Relaxed structures from a DFT study of the reaction Al(CH3)2* → AlCH3* + CH3* (decomposition of an adsorbed fragment; the group's CH3 moves to a surface Si atom that is three or more bonds from its site, and its Al atom bonds to a surface Si atom that is two bonds from its site) at the two atoms of one dimer (Si-Al(CH3)2 and Si-CH3) on otherwise clean Si0.5Ge0.5(001)-2×1, strained to the lattice of Si (−2.0%)

They can include metastable forms and reference structures, such as a clean host or a free molecule. Learned potentials proposed many of the starting structures, and made any amorphous part.

A slab (AlC3Ge55H43Si57), relaxed in r2SCAN+rVV10 with the first 64 atoms held:
159
Lattice="15.3748 0 0 0 15.3748 0 0 0 27.5" pbc="T T F"
H 1.922 0.803 6.033
H 5.766 0.766 6
H 9.609 0.803 6.033
H 13.453 0.766 6
H 1.922 3.04 6.033
H 9.609 3.04 6.033
H 5.766 3.078 6
H 13.453 3.078 6
H 1.922 4.647 6.033
H 5.766 4.647 6.033
H 9.609 4.61 6
H 13.453 4.61 6
H 1.922 6.884 6.033
H 5.766 6.884 6.033
H 9.609 6.921 6
H 13.453 6.921 6
H 1.922 8.453 6
H 5.766 8.453 6
H 9.609 8.453 6
H 13.453 8.491 6.033
H 13.453 10.728 6.033
H 1.922 10.765 6
H 5.766 10.765 6
H 9.609 10.765 6
H 1.922 12.335 6.033
H 5.766 12.335 6.033
H 9.609 12.297 6
H 13.453 12.335 6.033
H 1.922 14.571 6.033
H 5.766 14.571 6.033
H 9.609 14.609 6
H 13.453 14.571 6.033
Si 1.922 1.922 7.018
Ge 5.766 1.922 7.018
Si 9.609 1.922 7.018
Ge 13.453 1.922 7.018
Si 1.922 5.766 7.018
Si 5.766 5.766 7.018
Ge 9.609 5.766 7.018
Ge 13.453 5.766 7.018
Ge 1.922 9.609 7.018
Ge 5.766 9.609 7.018
Ge 9.609 9.609 7.018
Si 13.453 9.609 7.018
Si 1.922 13.453 7.018
Si 5.766 13.453 7.018
Ge 9.609 13.453 7.018
Si 13.453 13.453 7.018
Si 0 1.922 8.424
Ge 3.844 1.922 8.424
Si 7.687 1.922 8.424
Ge 11.531 1.922 8.424
Ge 0 5.766 8.424
Si 3.844 5.766 8.424
Ge 7.687 5.766 8.424
Ge 11.531 5.766 8.424
Ge 0 9.609 8.424
Si 3.844 9.609 8.424
Si 7.687 9.609 8.424
Si 11.531 9.609 8.424
Ge 0 13.453 8.424
Ge 3.844 13.453 8.424
Si 7.687 13.453 8.424
Si 11.531 13.453 8.424
Si 7.674 0.001 9.791
Si 15.324 0.028 9.812
Ge 7.645 3.818 9.839
Si 11.558 3.844 9.842
Ge 15.308 3.812 9.845
Si 3.875 3.871 9.796
Si -0.001 7.688 9.806
Ge 3.86 7.684 9.815
Ge 7.676 7.709 9.849
Ge 11.568 7.71 9.826
Ge 3.864 11.503 9.831
Si 7.691 11.531 9.77
Si 11.561 11.542 9.766
Si 15.368 11.534 9.825
Ge 11.548 15.341 9.869
Ge 3.838 15.372 9.882
Si 1.895 7.71 11.119
Si 1.905 11.492 11.14
Si 9.629 11.553 11.063
Si 1.848 0.022 11.155
Ge 1.948 3.809 11.15
Ge 9.614 3.814 11.202
Si 9.639 7.696 11.152
Si 9.556 15.346 11.168
Si 13.479 0.006 11.302
Si 13.407 3.816 11.302
Ge 5.726 3.866 11.333
Ge 13.509 7.715 11.287
Ge 5.819 11.519 11.28
Ge 13.456 11.57 11.272
Ge 5.806 15.369 11.327
Ge 5.757 7.682 11.356
Si 9.677 9.642 12.371
Si 1.913 1.889 12.537
Si 9.585 1.858 12.543
Ge 1.938 5.792 12.499
Si 1.963 9.594 12.474
Ge 1.899 13.439 12.501
Si 9.585 13.415 12.477
Ge 9.556 5.806 12.584
Si 13.431 1.921 12.692
Ge 13.469 5.747 12.742
Si 13.503 9.641 12.697
Si 13.472 13.493 12.732
Ge 5.717 1.926 12.811
Ge 5.764 9.628 12.806
Ge 5.783 13.426 12.807
Ge 5.769 5.77 12.874
Si 7.916 9.64 13.858
Ge 11.472 9.601 13.936
Si 0.113 9.607 13.953
Ge 11.421 13.569 13.998
Ge 0.028 1.844 14.057
Ge 11.457 1.834 14.057
Si 3.688 2.022 14.09
Si 0.093 5.825 14.054
Ge 11.474 5.85 14.15
Si 3.695 9.657 14.059
Si 3.741 13.305 14.078
Si 7.821 13.356 14.082
Si 0.039 13.57 14.084
Ge 7.764 2.02 14.16
Ge 3.703 5.726 14.156
Ge 7.792 5.771 14.278
Si 0.997 11.589 14.787
Si 0.996 3.846 14.851
Si 10.529 3.839 14.884
Ge 2.859 15.338 14.896
Si 8.723 15.361 14.871
Si 0.743 7.746 15.247
Ge 10.876 11.548 15.235
Si 3.145 7.738 15.309
Si 10.801 7.806 15.336
Si 8.44 11.434 15.313
Si 8.4 7.878 15.356
Ge 3.261 11.495 15.631
Ge 3.248 3.81 15.71
Ge 0.475 15.362 15.703
Ge 11.008 15.361 15.693
Ge 8.294 3.84 15.812
H 0.132 7.785 16.61
H 11.486 11.518 16.649
Al 7.568 9.699 16.828
H 12.675 7.841 16.968
C 11.587 7.893 17.045
H 4.861 7.63 17.092
C 3.773 7.729 17.085
H 11.324 8.831 17.538
H 3.355 6.878 17.626
H 3.505 8.646 17.611
H 11.244 7.066 17.67
H 5.412 10.379 17.977
C 6.328 9.884 18.315
H 6.055 8.946 18.799
H 6.783 10.54 19.064

A slab (AlC3Ge55H41Si57), relaxed in r2SCAN+rVV10 with the first 64 atoms held:
157
Lattice="15.3748 0 0 0 15.3748 0 0 0 27.5" pbc="T T F"
H 1.922 0.803 6.033
H 5.766 0.766 6
H 9.609 0.803 6.033
H 13.453 0.766 6
H 1.922 3.04 6.033
H 9.609 3.04 6.033
H 5.766 3.078 6
H 13.453 3.078 6
H 1.922 4.647 6.033
H 5.766 4.647 6.033
H 9.609 4.61 6
H 13.453 4.61 6
H 1.922 6.884 6.033
H 5.766 6.884 6.033
H 9.609 6.921 6
H 13.453 6.921 6
H 1.922 8.453 6
H 5.766 8.453 6
H 9.609 8.453 6
H 13.453 8.491 6.033
H 13.453 10.728 6.033
H 1.922 10.765 6
H 5.766 10.765 6
H 9.609 10.765 6
H 1.922 12.335 6.033
H 5.766 12.335 6.033
H 9.609 12.297 6
H 13.453 12.335 6.033
H 1.922 14.571 6.033
H 5.766 14.571 6.033
H 9.609 14.609 6
H 13.453 14.571 6.033
Si 1.922 1.922 7.018
Ge 5.766 1.922 7.018
Si 9.609 1.922 7.018
Ge 13.453 1.922 7.018
Si 1.922 5.766 7.018
Si 5.766 5.766 7.018
Ge 9.609 5.766 7.018
Ge 13.453 5.766 7.018
Ge 1.922 9.609 7.018
Ge 5.766 9.609 7.018
Ge 9.609 9.609 7.018
Si 13.453 9.609 7.018
Si 1.922 13.453 7.018
Si 5.766 13.453 7.018
Ge 9.609 13.453 7.018
Si 13.453 13.453 7.018
Si 0 1.922 8.424
Ge 3.844 1.922 8.424
Si 7.687 1.922 8.424
Ge 11.531 1.922 8.424
Ge 0 5.766 8.424
Si 3.844 5.766 8.424
Ge 7.687 5.766 8.424
Ge 11.531 5.766 8.424
Ge 0 9.609 8.424
Si 3.844 9.609 8.424
Si 7.687 9.609 8.424
Si 11.531 9.609 8.424
Ge 0 13.453 8.424
Ge 3.844 13.453 8.424
Si 7.687 13.453 8.424
Si 11.531 13.453 8.424
Si 7.677 0 9.791
Si 15.324 0.029 9.811
Ge 7.647 3.818 9.837
Si 11.559 3.845 9.84
Ge 15.31 3.813 9.845
Si 3.878 3.871 9.795
Ge 3.856 7.684 9.818
Ge 7.674 7.71 9.849
Ge 11.564 7.71 9.825
Si 15.373 7.687 9.807
Ge 3.868 11.503 9.831
Si 7.696 11.532 9.772
Si 11.561 11.543 9.768
Si 15.369 11.534 9.825
Ge 11.547 15.34 9.87
Ge 3.841 15.372 9.881
Ge 1.951 3.806 11.148
Si 1.89 7.71 11.127
Si 1.908 11.49 11.14
Si 9.632 11.555 11.071
Si 1.85 0.022 11.151
Ge 9.617 3.818 11.199
Si 9.636 7.698 11.152
Si 9.557 15.343 11.173
Si 13.478 0.007 11.3
Si 13.409 3.816 11.3
Ge 5.729 3.864 11.331
Ge 13.506 7.714 11.284
Ge 5.823 11.52 11.281
Ge 13.456 11.571 11.271
Ge 5.808 15.37 11.326
Ge 5.754 7.681 11.356
Si 9.671 9.643 12.374
Si 1.916 1.887 12.534
Si 9.586 1.862 12.537
Ge 1.944 5.79 12.507
Si 1.965 9.595 12.484
Ge 1.903 13.439 12.497
Si 9.584 13.412 12.495
Ge 9.555 5.808 12.581
Si 13.43 1.921 12.69
Ge 13.462 5.748 12.738
Si 13.497 9.64 12.692
Si 13.476 13.495 12.73
Ge 5.72 1.925 12.811
Ge 5.765 9.627 12.804
Ge 5.785 13.429 12.808
Ge 5.773 5.767 12.873
Si 7.912 9.632 13.86
Ge 11.474 9.601 13.94
Si 0.099 9.612 13.956
Ge 11.435 13.577 14.01
Ge 0.028 1.843 14.052
Ge 11.455 1.838 14.052
Si 3.69 2.022 14.088
Si 0.079 5.823 14.057
Ge 11.47 5.851 14.148
Si 3.702 9.662 14.062
Si 3.742 13.304 14.076
Si 7.815 13.351 14.098
Si 0.043 13.572 14.079
Ge 7.771 2.015 14.153
Ge 3.712 5.719 14.162
Ge 7.794 5.768 14.277
Si 0.992 3.845 14.844
Si 0.992 11.59 14.788
Si 10.525 3.84 14.882
Ge 2.862 15.337 14.892
Si 8.728 15.354 14.871
Si 0.768 7.745 15.19
Si 3.162 7.738 15.308
Si 10.8 7.806 15.336
Si 8.431 11.425 15.318
Ge 10.877 11.55 15.251
Si 8.399 7.874 15.357
Ge 3.26 11.499 15.634
Ge 3.244 3.804 15.713
Ge 0.478 15.362 15.698
Ge 11.012 15.373 15.695
Ge 8.292 3.835 15.811
Al 7.567 9.689 16.836
H 12.675 7.815 16.968
C 11.588 7.893 17.044
H 4.859 7.628 17.108
C 3.771 7.727 17.088
H 11.346 8.844 17.523
H 3.347 6.874 17.622
H 3.496 8.643 17.613
H 11.225 7.082 17.679
H 5.402 10.313 18.007
C 6.341 9.857 18.337
H 6.11 8.915 18.835
H 6.781 10.539 19.072

A slab (AlC3Ge55H41Si57), relaxed in r2SCAN+rVV10 with the first 64 atoms held:
157
Lattice="15.3748 0 0 0 15.3748 0 0 0 27.5" pbc="T T F"
H 1.922 0.803 6.033
H 5.766 0.766 6
H 9.609 0.803 6.033
H 13.453 0.766 6
H 1.922 3.04 6.033
H 9.609 3.04 6.033
H 5.766 3.078 6
H 13.453 3.078 6
H 1.922 4.647 6.033
H 5.766 4.647 6.033
H 9.609 4.61 6
H 13.453 4.61 6
H 1.922 6.884 6.033
H 5.766 6.884 6.033
H 9.609 6.921 6
H 13.453 6.921 6
H 1.922 8.453 6
H 5.766 8.453 6
H 9.609 8.453 6
H 13.453 8.491 6.033
H 13.453 10.728 6.033
H 1.922 10.765 6
H 5.766 10.765 6
H 9.609 10.765 6
H 1.922 12.335 6.033
H 5.766 12.335 6.033
H 9.609 12.297 6
H 13.453 12.335 6.033
H 1.922 14.571 6.033
H 5.766 14.571 6.033
H 9.609 14.609 6
H 13.453 14.571 6.033
Si 1.922 1.922 7.018
Ge 5.766 1.922 7.018
Si 9.609 1.922 7.018
Ge 13.453 1.922 7.018
Si 1.922 5.766 7.018
Si 5.766 5.766 7.018
Ge 9.609 5.766 7.018
Ge 13.453 5.766 7.018
Ge 1.922 9.609 7.018
Ge 5.766 9.609 7.018
Ge 9.609 9.609 7.018
Si 13.453 9.609 7.018
Si 1.922 13.453 7.018
Si 5.766 13.453 7.018
Ge 9.609 13.453 7.018
Si 13.453 13.453 7.018
Si 0 1.922 8.424
Ge 3.844 1.922 8.424
Si 7.687 1.922 8.424
Ge 11.531 1.922 8.424
Ge 0 5.766 8.424
Si 3.844 5.766 8.424
Ge 7.687 5.766 8.424
Ge 11.531 5.766 8.424
Ge 0 9.609 8.424
Si 3.844 9.609 8.424
Si 7.687 9.609 8.424
Si 11.531 9.609 8.424
Ge 0 13.453 8.424
Ge 3.844 13.453 8.424
Si 7.687 13.453 8.424
Si 11.531 13.453 8.424
Si 7.683 0 9.793
Si 15.314 0.028 9.815
Ge 7.655 3.817 9.834
Si 11.551 3.843 9.831
Ge 15.302 3.816 9.845
Si 3.881 3.876 9.805
Ge 3.881 7.685 9.811
Ge 7.694 7.711 9.849
Ge 11.561 7.709 9.821
Si 15.369 7.689 9.807
Ge 3.87 11.5 9.837
Si 7.697 11.532 9.764
Si 11.547 11.544 9.765
Si 15.355 11.532 9.83
Ge 11.541 15.338 9.872
Ge 3.846 15.371 9.889
Si 1.906 7.728 11.099
Si 1.901 11.504 11.141
Si 9.619 11.562 11.071
Si 1.844 0.031 11.152
Ge 1.94 3.812 11.158
Ge 9.622 3.821 11.2
Si 9.649 7.716 11.167
Si 9.557 15.331 11.183
Ge 5.741 3.85 11.331
Si 13.397 3.8 11.289
Ge 13.5 7.726 11.282
Ge 5.831 11.526 11.278
Ge 13.439 11.576 11.269
Ge 5.816 15.359 11.334
Si 13.47 15.366 11.309
Ge 5.776 7.684 11.355
Si 9.7 9.661 12.386
Si 9.593 1.864 12.525
Ge 1.981 5.835 12.51
Si 1.995 9.59 12.481
Ge 1.9 13.449 12.51
Si 9.593 13.409 12.511
Si 1.915 1.893 12.553
Ge 9.565 5.813 12.579
Si 13.412 1.912 12.689
Ge 13.411 5.742 12.704
Si 13.409 9.646 12.692
Si 13.421 13.485 12.75
Ge 5.749 1.914 12.82
Ge 5.818 9.635 12.799
Ge 5.823 13.42 12.826
Ge 5.824 5.758 12.855
Si 7.953 9.643 13.876
Si 0.036 9.658 13.913
Si 0.021 5.727 14.03
Si 3.755 9.675 14.048
Ge 11.433 9.753 14.022
Ge 0.005 1.809 14.066
Ge 11.447 1.825 14.058
Si 3.709 2.001 14.086
Si 3.761 13.301 14.07
Si 7.842 13.292 14.142
Ge 11.399 13.42 14.064
Si 0.014 13.549 14.073
Ge 7.808 1.975 14.152
Ge 3.773 5.697 14.154
Ge 11.462 5.872 14.165
Ge 7.82 5.764 14.287
Si 0.923 7.709 14.746
Si 1.032 3.788 14.827
Si 1.022 11.59 14.775
Si 10.535 3.841 14.875
Ge 2.868 15.322 14.901
Si 8.76 15.301 14.884
Si 3.242 7.732 15.275
Si 10.812 7.854 15.324
Si 8.555 11.397 15.346
Si 8.406 7.873 15.365
Ge 3.278 11.493 15.629
Ge 3.271 3.793 15.706
Ge 11.063 11.559 15.695
Ge 0.478 15.327 15.701
Ge 11.037 15.324 15.669
Ge 8.303 3.813 15.807
Al 7.539 9.72 16.808
H 12.67 7.814 16.979
C 11.581 7.878 17.044
C 3.577 7.73 17.123
H 4.651 7.632 17.294
H 3.082 6.878 17.593
H 11.219 7.039 17.642
H 3.236 8.65 17.6
H 11.327 8.809 17.555
H 5.285 10.186 17.906
C 6.252 9.824 18.269
H 6.091 8.881 18.794
H 6.61 10.563 18.993

A slab (AlC3Ge55H41Si57), relaxed in r2SCAN+rVV10 with the first 64 atoms held:
157
Lattice="15.3748 0 0 0 15.3748 0 0 0 27.5" pbc="T T F"
H 1.922 0.803 6.033
H 5.766 0.766 6
H 9.609 0.803 6.033
H 13.453 0.766 6
H 1.922 3.04 6.033
H 9.609 3.04 6.033
H 5.766 3.078 6
H 13.453 3.078 6
H 1.922 4.647 6.033
H 5.766 4.647 6.033
H 9.609 4.61 6
H 13.453 4.61 6
H 1.922 6.884 6.033
H 5.766 6.884 6.033
H 9.609 6.921 6
H 13.453 6.921 6
H 1.922 8.453 6
H 5.766 8.453 6
H 9.609 8.453 6
H 13.453 8.491 6.033
H 13.453 10.728 6.033
H 1.922 10.765 6
H 5.766 10.765 6
H 9.609 10.765 6
H 1.922 12.335 6.033
H 5.766 12.335 6.033
H 9.609 12.297 6
H 13.453 12.335 6.033
H 1.922 14.571 6.033
H 5.766 14.571 6.033
H 9.609 14.609 6
H 13.453 14.571 6.033
Si 1.922 1.922 7.018
Ge 5.766 1.922 7.018
Si 9.609 1.922 7.018
Ge 13.453 1.922 7.018
Si 1.922 5.766 7.018
Si 5.766 5.766 7.018
Ge 9.609 5.766 7.018
Ge 13.453 5.766 7.018
Ge 1.922 9.609 7.018
Ge 5.766 9.609 7.018
Ge 9.609 9.609 7.018
Si 13.453 9.609 7.018
Si 1.922 13.453 7.018
Si 5.766 13.453 7.018
Ge 9.609 13.453 7.018
Si 13.453 13.453 7.018
Si 0 1.922 8.424
Ge 3.844 1.922 8.424
Si 7.687 1.922 8.424
Ge 11.531 1.922 8.424
Ge 0 5.766 8.424
Si 3.844 5.766 8.424
Ge 7.687 5.766 8.424
Ge 11.531 5.766 8.424
Ge 0 9.609 8.424
Si 3.844 9.609 8.424
Si 7.687 9.609 8.424
Si 11.531 9.609 8.424
Ge 0 13.453 8.424
Ge 3.844 13.453 8.424
Si 7.687 13.453 8.424
Si 11.531 13.453 8.424
Si 7.684 0 9.795
Si 15.318 0.025 9.809
Ge 7.667 3.821 9.831
Ge 15.321 3.816 9.843
Si 3.889 3.872 9.787
Si 11.595 3.85 9.833
Ge 3.826 7.686 9.813
Ge 11.547 7.702 9.844
Si 15.352 7.688 9.814
Ge 3.875 11.506 9.833
Si 7.696 11.529 9.77
Si 11.563 11.541 9.776
Si 15.355 11.537 9.821
Ge 7.673 7.708 9.854
Ge 11.547 15.341 9.868
Ge 3.833 15.368 9.875
Si 1.845 0.023 11.147
Ge 1.972 3.811 11.139
Si 1.872 7.717 11.14
Si 1.903 11.51 11.115
Si 9.622 11.551 11.069
Ge 9.648 3.815 11.172
Si 9.61 7.713 11.192
Si 9.562 15.32 11.184
Si 13.434 3.83 11.314
Ge 5.747 3.853 11.316
Ge 5.731 7.714 11.326
Ge 13.491 7.735 11.305
Ge 5.831 11.526 11.289
Ge 13.459 11.563 11.289
Ge 5.802 15.34 11.309
Si 13.476 15.368 11.298
Si 9.704 9.66 12.409
Si 1.93 1.894 12.518
Si 9.672 1.873 12.499
Ge 1.914 5.784 12.529
Si 1.916 9.628 12.466
Ge 1.889 13.443 12.497
Si 9.596 13.396 12.515
Ge 9.643 5.768 12.593
Si 13.446 1.911 12.67
Si 13.473 9.647 12.738
Si 13.434 13.494 12.742
Ge 5.693 1.902 12.77
Ge 5.732 5.788 12.812
Ge 13.499 5.769 12.757
Ge 5.784 9.626 12.812
Ge 5.801 13.425 12.833
Si 7.938 9.664 13.882
Ge 7.776 1.849 14.043
Ge 11.488 1.846 14.04
Ge 0.044 1.878 14.025
Si 0.098 9.564 13.979
Si 3.694 9.716 14.029
Ge 11.46 9.741 14.019
Si 3.689 1.995 14.081
Si 0.091 5.933 14.119
Si 3.736 13.277 14.071
Si 7.834 13.297 14.139
Ge 11.411 13.38 14.061
Si 0.015 13.589 14.067
Ge 3.743 5.65 14.217
Ge 11.505 5.843 14.151
Ge 7.724 5.967 14.219
Si 0.949 3.906 14.831
Si 2.798 7.719 14.815
Si 0.924 11.587 14.767
Ge 2.853 15.308 14.883
Si 8.869 15.261 14.876
Ge 8.623 3.88 15.023
Si 11.044 3.818 15.3
Si 10.894 7.829 15.319
Si 8.496 7.913 15.391
Si 8.548 11.419 15.37
Si 0.57 7.793 15.511
Ge 3.196 11.496 15.648
Ge 11.125 15.325 15.636
Ge 0.472 0.013 15.681
Ge 3.208 3.75 15.743
Ge 11.055 11.535 15.707
Al 7.336 9.718 16.632
H 12.725 7.835 16.994
C 11.635 7.897 17.049
C 11.576 3.712 17.1
H 4.998 8.832 17.106
H 12.666 3.765 17.157
H 11.26 2.764 17.538
H 11.372 8.842 17.53
H 11.163 4.531 17.689
H 11.27 7.078 17.671
C 5.694 9.477 17.652
H 5.182 10.412 17.88
H 5.927 8.969 18.594

A slab (AlC3Ge55H41Si57), relaxed in r2SCAN+rVV10 with the first 64 atoms held:
157
Lattice="15.3748 0 0 0 15.3748 0 0 0 27.5" pbc="T T F"
H 1.922 0.803 6.033
H 5.766 0.766 6
H 9.609 0.803 6.033
H 13.453 0.766 6
H 1.922 3.04 6.033
H 9.609 3.04 6.033
H 5.766 3.078 6
H 13.453 3.078 6
H 1.922 4.647 6.033
H 5.766 4.647 6.033
H 9.609 4.61 6
H 13.453 4.61 6
H 1.922 6.884 6.033
H 5.766 6.884 6.033
H 9.609 6.921 6
H 13.453 6.921 6
H 1.922 8.453 6
H 5.766 8.453 6
H 9.609 8.453 6
H 13.453 8.491 6.033
H 13.453 10.728 6.033
H 1.922 10.765 6
H 5.766 10.765 6
H 9.609 10.765 6
H 1.922 12.335 6.033
H 5.766 12.335 6.033
H 9.609 12.297 6
H 13.453 12.335 6.033
H 1.922 14.571 6.033
H 5.766 14.571 6.033
H 9.609 14.609 6
H 13.453 14.571 6.033
Si 1.922 1.922 7.018
Ge 5.766 1.922 7.018
Si 9.609 1.922 7.018
Ge 13.453 1.922 7.018
Si 1.922 5.766 7.018
Si 5.766 5.766 7.018
Ge 9.609 5.766 7.018
Ge 13.453 5.766 7.018
Ge 1.922 9.609 7.018
Ge 5.766 9.609 7.018
Ge 9.609 9.609 7.018
Si 13.453 9.609 7.018
Si 1.922 13.453 7.018
Si 5.766 13.453 7.018
Ge 9.609 13.453 7.018
Si 13.453 13.453 7.018
Si 0 1.922 8.424
Ge 3.844 1.922 8.424
Si 7.687 1.922 8.424
Ge 11.531 1.922 8.424
Ge 0 5.766 8.424
Si 3.844 5.766 8.424
Ge 7.687 5.766 8.424
Ge 11.531 5.766 8.424
Ge 0 9.609 8.424
Si 3.844 9.609 8.424
Si 7.687 9.609 8.424
Si 11.531 9.609 8.424
Ge 0 13.453 8.424
Ge 3.844 13.453 8.424
Si 7.687 13.453 8.424
Si 11.531 13.453 8.424
Si 7.684 0 9.795
Si 15.318 0.025 9.809
Ge 7.667 3.82 9.831
Ge 15.321 3.816 9.844
Si 3.889 3.872 9.787
Si 11.594 3.85 9.833
Ge 3.826 7.686 9.813
Ge 11.547 7.702 9.844
Si 15.353 7.688 9.815
Ge 3.875 11.506 9.833
Si 7.696 11.529 9.769
Si 11.562 11.541 9.776
Si 15.355 11.537 9.821
Ge 7.673 7.708 9.854
Ge 11.547 15.341 9.868
Ge 3.833 15.368 9.876
Si 1.845 0.023 11.147
Ge 1.972 3.811 11.139
Si 1.872 7.717 11.14
Si 1.903 11.51 11.115
Si 9.622 11.551 11.069
Ge 9.647 3.815 11.172
Si 9.61 7.711 11.192
Si 9.562 15.32 11.184
Si 13.434 3.83 11.314
Ge 5.747 3.853 11.316
Ge 5.732 7.713 11.327
Ge 13.491 7.733 11.305
Ge 5.831 11.526 11.289
Ge 13.459 11.563 11.288
Ge 5.802 15.34 11.309
Si 13.475 15.369 11.297
Si 9.702 9.659 12.408
Si 1.93 1.894 12.518
Si 9.671 1.873 12.5
Ge 1.914 5.784 12.529
Si 1.916 9.628 12.466
Ge 1.889 13.442 12.497
Si 9.595 13.396 12.514
Ge 9.642 5.767 12.595
Si 13.446 1.91 12.672
Si 13.473 9.647 12.739
Si 13.434 13.494 12.742
Ge 5.692 1.902 12.77
Ge 5.731 5.787 12.813
Ge 13.498 5.768 12.758
Ge 5.784 9.626 12.812
Ge 5.801 13.425 12.833
Si 7.937 9.663 13.883
Ge 11.487 1.849 14.041
Ge 0.044 1.877 14.026
Ge 7.775 1.851 14.043
Si 0.098 9.564 13.979
Si 3.694 9.716 14.029
Ge 11.459 9.738 14.017
Si 3.688 1.995 14.082
Si 0.091 5.933 14.119
Si 3.736 13.277 14.072
Si 7.834 13.297 14.139
Ge 11.41 13.381 14.059
Si 0.015 13.589 14.068
Ge 3.743 5.649 14.217
Ge 11.504 5.839 14.152
Ge 7.723 5.965 14.221
Si 0.948 3.906 14.832
Si 2.798 7.719 14.815
Si 0.926 11.587 14.767
Ge 2.853 15.308 14.883
Si 8.866 15.262 14.876
Ge 8.621 3.88 15.029
Si 11.042 3.818 15.307
Si 10.893 7.826 15.32
Si 8.495 7.911 15.393
Si 8.548 11.419 15.37
Si 0.571 7.793 15.512
Ge 3.197 11.496 15.649
Ge 11.123 15.326 15.636
Ge 0.473 0.012 15.681
Ge 3.208 3.75 15.745
Ge 11.055 11.535 15.705
Al 7.34 9.718 16.635
H 12.724 7.832 16.995
C 11.634 7.894 17.05
C 11.578 3.713 17.106
H 4.969 8.903 17.058
H 12.668 3.776 17.159
H 11.271 2.762 17.544
H 11.371 8.84 17.53
C 5.693 9.474 17.648
H 11.159 4.529 17.696
H 11.271 7.076 17.673
H 5.221 10.411 17.945
H 5.905 8.888 18.548

A slab (AlC3Ge55H41Si57), relaxed in r2SCAN+rVV10 with the first 64 atoms held:
157
Lattice="15.3748 0 0 0 15.3748 0 0 0 27.5" pbc="T T F"
H 1.922 0.803 6.033
H 5.766 0.766 6
H 9.609 0.803 6.033
H 13.453 0.766 6
H 1.922 3.04 6.033
H 9.609 3.04 6.033
H 5.766 3.078 6
H 13.453 3.078 6
H 1.922 4.647 6.033
H 5.766 4.647 6.033
H 9.609 4.61 6
H 13.453 4.61 6
H 1.922 6.884 6.033
H 5.766 6.884 6.033
H 9.609 6.922 6
H 13.453 6.922 6
H 1.922 8.453 6
H 5.766 8.453 6
H 9.609 8.453 6
H 13.453 8.491 6.033
H 13.453 10.728 6.033
H 1.922 10.765 6
H 5.766 10.765 6
H 9.609 10.765 6
H 1.922 12.335 6.033
H 5.766 12.335 6.033
H 9.609 12.297 6
H 13.453 12.335 6.033
H 1.922 14.571 6.033
H 5.766 14.571 6.033
H 9.609 14.609 6
H 13.453 14.571 6.033
Si 1.922 1.922 7.018
Ge 5.766 1.922 7.018
Si 9.609 1.922 7.018
Ge 13.453 1.922 7.018
Si 1.922 5.766 7.018
Si 5.766 5.766 7.018
Ge 9.609 5.766 7.018
Ge 13.453 5.766 7.018
Ge 1.922 9.609 7.018
Ge 5.766 9.609 7.018
Ge 9.609 9.609 7.018
Si 13.453 9.609 7.018
Si 1.922 13.453 7.018
Si 5.766 13.453 7.018
Ge 9.609 13.453 7.018
Si 13.453 13.453 7.018
Si 0 1.922 8.424
Ge 3.844 1.922 8.424
Si 7.687 1.922 8.424
Ge 11.531 1.922 8.424
Ge 0 5.766 8.424
Si 3.844 5.766 8.424
Ge 7.687 5.766 8.424
Ge 11.531 5.766 8.424
Ge 0 9.609 8.424
Si 3.844 9.609 8.424
Si 7.687 9.609 8.424
Si 11.531 9.609 8.424
Ge 0 13.453 8.424
Ge 3.844 13.453 8.424
Si 7.687 13.453 8.424
Si 11.531 13.453 8.424
Si 7.677 0.003 9.791
Si 15.316 0.027 9.813
Ge 7.663 3.817 9.827
Si 11.6 3.833 9.822
Ge 15.323 3.813 9.844
Si 3.883 3.863 9.78
Ge 3.833 7.692 9.818
Ge 7.667 7.714 9.845
Ge 11.555 7.729 9.834
Si 15.354 7.689 9.819
Ge 3.876 11.499 9.839
Si 7.703 11.526 9.779
Si 11.546 11.528 9.791
Si 15.352 11.534 9.823
Ge 3.836 0.001 9.881
Ge 11.544 15.348 9.868
Si 1.844 0.022 11.149
Ge 1.973 3.808 11.14
Ge 9.655 3.777 11.142
Si 1.875 7.712 11.14
Si 1.9 11.507 11.118
Si 9.612 11.516 11.121
Si 9.554 0.002 11.173
Si 9.613 7.747 11.158
Ge 5.807 0.002 11.322
Si 13.47 0.002 11.305
Ge 5.732 3.835 11.301
Si 13.435 3.813 11.309
Ge 5.739 7.707 11.337
Ge 13.489 7.726 11.309
Ge 5.84 11.506 11.3
Ge 13.453 11.553 11.293
Ge 9.747 5.785 12.429
Si 1.912 1.892 12.521
Ge 1.939 5.782 12.533
Si 1.901 9.623 12.467
Si 9.61 9.628 12.522
Ge 1.902 13.439 12.498
Si 9.65 13.435 12.454
Si 9.589 1.889 12.565
Si 13.407 1.911 12.697
Ge 13.516 5.747 12.742
Si 13.462 13.489 12.733
Ge 5.725 1.925 12.826
Ge 5.765 5.763 12.78
Si 13.468 9.639 12.753
Ge 5.774 13.431 12.794
Ge 5.771 9.613 12.852
Ge 7.9 5.781 13.928
Ge 0.021 1.859 14.033
Si 0.094 9.544 13.998
Si 3.671 9.696 14.034
Ge 11.442 9.653 14.049
Si 7.842 13.433 14.024
Ge 11.437 13.468 14.044
Ge 11.426 1.879 14.061
Si 3.68 1.987 14.073
Ge 11.501 5.782 14.086
Si 0.103 5.911 14.105
Si 7.827 9.552 14.136
Si 3.741 13.266 14.086
Si 0.034 13.569 14.07
Ge 7.764 2 14.211
Ge 3.785 5.627 14.216
Si 0.94 3.883 14.83
Si 2.804 7.684 14.814
Si 0.939 11.565 14.779
Si 8.859 11.518 14.869
Ge 2.852 15.302 14.885
Si 8.835 15.36 14.894
Si 10.941 3.844 15.321
Si 10.898 7.713 15.319
Si 8.506 7.652 15.377
Ge 8.507 3.956 15.542
Si 0.575 7.759 15.515
Ge 11.122 11.564 15.645
Ge 3.195 3.731 15.733
Ge 3.212 11.475 15.664
Ge 11.101 15.344 15.66
Ge 0.472 15.37 15.686
Al 7.405 5.891 16.679
H 12.844 3.857 16.912
C 11.759 3.774 17.017
H 12.724 7.703 17.003
C 11.635 7.784 17.051
H 5.152 6.853 17.388
H 11.537 2.823 17.505
H 11.385 8.736 17.525
H 5.127 5.088 17.583
H 11.413 4.583 17.663
C 5.743 5.983 17.686
H 11.253 6.977 17.678
H 5.983 6.107 18.747
